Simulation summary

bare Ru(0001) surface, RuO4 adsorbed on a full inhibitor layer of 1-octanethiol (bound by OctSH → C8H17S* + ½ H2; 5.7 per nm²), less one molecule per cell,, 1.57 nm² surface unit cell / r2SCAN+rVV10 (remark: the reference layer relaxed to a lower form) / shortest distance from the molecule's O to the surface's Ru 1.96 Å / height of the precursor's Ru above the undisturbed layer's top heavy atom -8.3 Å / net Bader charge of the adsorbed molecule -1.58 e